[HSE06@PBE] rhombohedral Cs4InNbBr12 (No. 166), uniaxially strained by +0.8% along [11-20]: calculated Eg = 2.06 eV